DFT results

At the DFT (r2SCAN) level, AuCoV₄C₂ (P6̄m2, #187) shows a magnitude of the Au quadrupole coupling constant of 228 MHz, a max. NQR freq. (Au) of 114 MHz, a carbon electric field gradient (Vzz) of 0.07 ×10²¹ V/m² and an EFG asymmetry parameter η at the C site of 0.11.
According to DFT (r2SCAN), ScIr4Zn8 (I4/mmm) has a magnitude of the Ir quadrupole coupling constant of 542 MHz and a max. NQR freq. (Ir) of 271 MHz.